Formula	Space group	Case	Functional	Remark	Result
rhombohedral Pb6SnTe7	R-3	substitutional Bi on the Te site (next to 5 Pb and 1 Sn), 1-in-14 replacement	r2SCAN	doubtful: the cells may differ in a second way, such as a distortion that only some of them made, so their differences needn't come from the stated change	energy of substitution 1.38 eV
Co2ZnAl3	P4/mmm	-	r²SCAN+rVV10	-	cell volume per atom 12.4 Å3/atom
YCrO3	Pnma	(001) surface, 5.2 Å film	PBEsol	not the ground state	total magnetic moment per atom 0.60 Bohr magnetons per atom
D0c Pt3Al	-	substitutional Ru on the Al site, 1-in-8 replacement	r2SCAN	-	unit-cell parameter a 5.506 angstrom; unit cell dimension c 7.819 angstrom; mean dopant-site bond length (CN = 12) 2.771 angstrom; ΔV/V (per-atom volumes) 0.420 %